DFT results

C$_{28}$H$_{46}$Ni (space group P$\bar{1}$) / r2SCAN+rVV10 / n(Ni 3d) per atom summed over filled states: 8.5 / occupied Ni 3d band centre relative to the VBM: -2.50 eV / n(C 2p) per atom summed over filled states: 3.2 / occupied C 2p band centre relative to the VBM: -6.43 eV / n(H 1s) per atom summed over filled states: 0.6 / occupied H 1s band centre relative to the VBM: -6.27 eV
Al1 N2 Zn1 Zr4 (space group P$\bar{6}$m2) / r2SCAN / n(Zr 4d) per atom summed over filled states: 2.8 / DOS-weighted average of E − E$_{F}$ over occupied Zr 4d states: -2.55 eV / n(Zn 3d) per atom summed over filled states: 9.9 / DOS-weighted average of E − E$_{F}$ over occupied Zn 3d states: -6.93 eV / n(Al 3p) per atom summed over filled states: 2.2 / DOS-weighted average of E − E$_{F}$ over occupied Al 3p states: -2.32 eV